DFT results

Formula  Space group  System  Theory  V/N [A^3/atom]
Sr3Ta2O8  R-3m  -1% uniaxial strain along [1-100]  DFT-r2SCAN  15.7